First-principles data

With HSE12, we obtain for the (11-20) facet of FeCo4Ni (P3m1, trigonal) (film thickness 4.9 Å) (remark: doubtful: the run may have ended in a false, metastable or unconverged electronic or spin state) a largest single-site spin moment (m_max) of 3.364 μB.
With r2SCAN, we obtain for a neutral sulfur vacancy (site 3 of 3) in HgZn3S3Te (R3m, rhombohedral) (cell size N_atoms = 32) a largest single-site spin moment (m_max) of 0.000 μB.
Calculations on the (110) surface of TiVZn4 (P4/mmm) (3.8 Å film) with PBEsol+SOC yield a largest single-site spin moment (m_max) of 0.764 μB and a maximum on-site orbital magnetic moment (absolute value) of 0.010 μB.
With r2SCAN, we obtain for indium at the niobium position in cubic double perovskite Sr2AlNbO6 (substitution level 1/4) a largest single-site spin moment (m_max) of 0.156 μB.